DFT results

HSE06 (relaxed in HSE06) + transition-state theory with r²SCAN prefactors run on an O vacancy holding two H in amorphous In-Ga-Zn oxide (In:Ga:Zn = 1:3:6), mean over sites (remark: a learned potential made the glass; not checked against measurements; a larger cell would probably lower r2SCAN's barrier at some sites) finished: log10 k, k in s⁻¹, for the lowest-barrier conversion of two H on metals into H2, charge state 0, 100 °C = -4.0, log10 k, k in s⁻¹, for the lowest-barrier conversion of two H on metals into H2, charge state 0, 250 °C = 1.0, log10 k, k in s⁻¹, for the lowest-barrier conversion of two H on metals into H2, charge state 0, 400 °C = 3.7